Formula; System; Functional; Remark; E_f(Rh_i) [eV]
Rh self-diffusion along the coincidence interface of Rh(111) with Si-terminated 3C-SiC(111); near-coincidence 4:3 cell, rotated through 30°, SiC layer under 0.7% and 0.7% in-plane strain; PBEsol; "the same calculation in r2SCAN missed its lab check; an idealized interface; metastable, as the host can rebuild around the defect; may depend on the cell's width"; 3.49